Calculated properties

Formula, Space group, Functional, Result
NaNi₂BeAs, P4/nmm, r2SCAN+rVV10, mass per unit volume 5.49 g cm⁻³; energy relative to the most stable decomposition products 48 meV/atom; energy of cohesion 3.97 eV atom⁻¹; D(E_F) 0.43 per eV per atom
Rb₇Ni₂F₁₁, I4/mmm, r2SCAN+U, mass per unit volume 4.20 g cm⁻³; energy relative to the most stable decomposition products 2 meV/atom